{"formula": "GdIn3Ga8F36", "sg": "P321", "case": "pair: Ga Gd", "xc": "a learned potential, in random cells that it relaxed and DFT didn't", "MLIP ordering energy (MLIP-relaxed cells, no DFT relaxation) [meV per atom]": 20}